{"compound": "m-HfO₂", "system": "tellurium-for-oxygen substitution (TeO), O sublattice position coordinated by 4 Hf atoms, mean separation 2.20 Å, total spin magnetization 1 μB (charge state +5), 0 μB (charge state +4), metastable state of the +4 defect", "method": "DD-r²SCAN", "remark": "it has rearranged away from the named sites; one charge is never the lowest (negative U); an unsure charge correction; the host also self-traps holes; such values missed their lab check", "emission FWHM at 0 K for hole capture in charge state +4 [eV]": 0.45}
{"compound": "beta-Si3N4", "space_group": "P63/m", "system": "Sb on N's site, on the N site with 3 Si neighbours at a mean 1.74 Å, net spin 0 μB at charge +4 and 1 μB at charge +3", "method": "DFT-r2SCAN", "remark": "it has rearranged away from the named sites; an unsure charge correction; one charge would lose its carrier to a band; such values missed their lab check", "emission FWHM at 0 K for electron capture in charge state +4 [eV]": 0.48}
{"compound": "hexagonal GaN", "system": "calcium–vacancy defect pair (CaGa–VN), μ_tot(q = +1) = 1 μB, μ_tot(q = 0) = 0 μB", "method": "HISS", "remark": "such values missed their lab check", "emission FWHM at 0 K for electron capture in charge state +1 [eV]": 0.42}
{"compound": "diamond cubic Si", "system": "interstitial zinc (Znᵢ), μ_tot(q = +1) = 1 μB, μ_tot(q = 0) = 0 μB", "method": "HISS", "remark": "such values missed their lab check", "emission FWHM at 0 K for electron capture in charge state +1 [eV]": 0.04, "emission FWHM at 0 K for hole capture in charge state 0 [eV]": 0.05}
{"compound": "4H-SiC", "space_group": "P6₃mc", "system": "magnesium-for-silicon substitution (MgSi), at the k site of Si, total magnetic moment 1 μ_B for q = -1 and 0 μ_B for q = -2", "method": "DFT-HSE06", "remark": "such values missed their lab check", "emission FWHM at 0 K for electron capture in charge state -1 [eV]": 0.43, "emission FWHM at 0 K for hole capture in charge state -2 [eV]": 0.34}
{"compound": "InGaZnO4", "space_group": "P2/m", "system": "Zn on Ga's site, with its cations ordered, net spin 1 μB at charge 0 and 0 μB at charge -1", "method": "HISS", "remark": "such values missed their lab check", "emission FWHM at 0 K for electron capture in charge state 0 [eV]": 0.53}
{"compound": "beta-Ga2O3", "space_group": "C2/m", "system": "interstitial Ga, net spin 0 μB at charge +3 and 1 μB at charge +2", "method": "DFT-HSE06", "remark": "one charge is never the lowest (negative U); the host also self-traps holes; such values missed their lab check", "emission FWHM at 0 K for hole capture in charge state +2 [eV]": 0.62}